Calculated properties

ordered MgSiAs0.5P1.5 (C2) (at 300 K) was studied in r2SCAN, where its cutoff frequency for 50% of the phonon heat transport equals 58 cm⁻¹ and its cutoff frequency for 90% of the phonon heat transport equals 153 cm⁻¹.

Within r2SCAN, 8H-SiC (P63mc) (at 600 K) is found to have a cutoff frequency for 50% of the phonon heat transport of 206 cm⁻¹ and a cutoff frequency for 90% of the phonon heat transport of 396 cm⁻¹.

HfIn2O5 (Pnma) (at 300 K) was studied in r2SCAN, where its cutoff frequency for 50% of the phonon heat transport equals 48 cm⁻¹ and its cutoff frequency for 90% of the phonon heat transport equals 290 cm⁻¹.

Within r2SCAN, BeLa3S7V (P63) (at 300 K) is found to have a cutoff frequency for 50% of the phonon heat transport of 40 cm⁻¹ and a cutoff frequency for 90% of the phonon heat transport of 147 cm⁻¹.

orthorhombic YF3 (Pnma) (at 300 K) was studied in r2SCAN, where its cutoff frequency for 50% of the phonon heat transport equals 83 cm⁻¹ and its cutoff frequency for 90% of the phonon heat transport equals 228 cm⁻¹.

LaLuO3 (R-3) (at 600 K) was studied in r2SCAN, where its cutoff frequency for 50% of the phonon heat transport equals 47 cm⁻¹ and its cutoff frequency for 90% of the phonon heat transport equals 139 cm⁻¹.

Within r2SCAN, La3CrWO6S3 (P63/m) (at 600 K) is found to have a cutoff frequency for 50% of the phonon heat transport of 57 cm⁻¹ and a cutoff frequency for 90% of the phonon heat transport of 298 cm⁻¹.

Within r2SCAN, Ba2O6SbSc (Fm-3m) (at 300 K) is found to have a cutoff frequency for 50% of the phonon heat transport of 69 cm⁻¹ and a cutoff frequency for 90% of the phonon heat transport of 230 cm⁻¹.